Within r2SCAN meta-GGA, 6H-carborundum (P6$_{3}$mc, hexagonal) (P63mc starting geometry) is found to have a formation enthalpy of -0.4 eV/atom. Measurements on it find a formation enthalpy of -65.2 kJ/mol (6H, 298 K).